Simulation summary

At the PBEsol level, PuCo2 (Fd-3m) (remark: doubtful) shows a density of states within about 0.2 eV of the Fermi level of 2.327 states/eV per atom, a spin polarisation near the Fermi level of 73.64 % and a largest spin moment on one atom of 4.479 μB.

According to HSE06, Cr1 Ti1 V2 (P4/mmm, No. 123) has a density of states within about 0.2 eV of the Fermi level of 1.137 states/eV per atom, a mean Fermi velocity of 4.669 10⁵ m/s, an elastic constant C11 of 253.1 GPa, an elastic constant C12 of 165.9 GPa, an elastic constant C13 of 151.0 GPa and an elastic constant C33 of 281.1 GPa.

At the r2SCAN level, Al1 Nb4 Ti5 (P4/mmm, No. 123) (constrained to the Ti<sub>5</sub>W<sub>4</sub>Al lattice) shows a density of states within about 0.2 eV of the Fermi level of 1.486 states/eV per atom.

At the r2SCAN level, Ge2 Hf3 (P4/mbm, No. 127) (applied [001]–[110] shear of +2.25%) shows a density of states within about 0.2 eV of the Fermi level of 0.611 states/eV per atom, an energy relative to the unstrained cell of 3.233 meV/atom and a shear stress of 2.455 GPa.

According to HSE06, Mn4 Ti5 W1 (P4/mmm, No. 123) (12 GPa) has a density of states within about 0.2 eV of the Fermi level of 0.627 states/eV per atom.

According to HSE06, Ti4 W5 (I4/mmm, No. 139) (uniaxial strain ε = +3.6% along [100]) has a density of states within about 0.2 eV of the Fermi level of 0.806 states/eV per atom, an energy relative to the unstrained cell of 11.19 meV/atom and a uniaxial stress, positive in tension of 6.993 GPa.

According to rMS-RPBEl, La4RhAg2In (R-3m) has a density of states within about 0.2 eV of the Fermi level of 0.672 states/eV per atom.

According to r2SCAN, Hf6 Pb2 Rh1 (P-62m, No. 189) (uniaxial strain ε = +1% along [0001]) has a density of states within about 0.2 eV of the Fermi level of 0.731 states/eV per atom and a uniaxial stress, positive in tension of 0.865 GPa.

At the r2SCAN level, dizirconium carbide (P-3m1, No. 164) shows a density of states within about 0.2 eV of the Fermi level of 0.606 states/eV per atom and a mean Fermi velocity of 3.285 10⁵ m/s.

At the vdW-DF2 level, In1 Mn1 N1 Zn2 (P4/mmm, No. 123) shows a density of states within about 0.2 eV of the Fermi level of 0.426 states/eV per atom, a spin polarisation near the Fermi level of 7.12 % and a largest spin moment on one atom of 3.296 μB.

At the rev-vdW-DF2 level, Al1 Bi1 Ga1 N1 (Pmn2<sub>1</sub>, No. 31) shows a density of states within about 0.2 eV of the Fermi level of 0.312 states/eV per atom.

According to PBEsol, Co4 Ga3 Ge1 (P4/mmm, No. 123) (10 GPa) has a density of states within about 0.2 eV of the Fermi level of 0.557 states/eV per atom, a spin polarisation near the Fermi level of 26.05 % and a largest spin moment on one atom of 0.534 μB.